First-principles data

InAl3 (I4/mmm, tetragonal) | PBE (remark: doubtful: it includes the strain energy of another functional's geometry) | ΔH_mix from the I4/mmm end members In and Al: 157.1 meV per atom
Ag8YCs (C2/m, monoclinic), (010)-oriented surface, 9.4 Å film | LDA (remark: doubtful: it includes the strain energy of another functional's geometry) | surface energy: 0.82 J/m2